Simulation summary

SevenNet-l3i5 (machine-learned potential) run on Sr2PbO4-type Cd₂SnO₄ finished: lowest optical phonon at the zone centre (negative if imaginary) = 68.72 cm⁻¹
LDA run on ordered Sn₀.₂₅Si₀.₇₅ (Fmm2), +1% strain applied along the [001] axis finished: energy relative to the unstrained cell = 0.690 meV/atom, uniaxial stress, positive in tension = 0.905 GPa